DFT results

## (110) KBaSb surface (F-43m), 14.4 Å slab
HSE results
computed band-gap energy: 1.26 eV

## (100) Pt4PdCu4 surface (I4/mmm), 8.0 Å slab
HSE results
computed band-gap energy: 0.00 eV

## BaSrCa2Bi2S (Fmm2)
GGA-PBEsol results
computed band-gap energy: 0.59 eV

## (100) Au3Ag8 surface (C2/m), 8.7 Å slab
HSE results
computed band-gap energy: 0.00 eV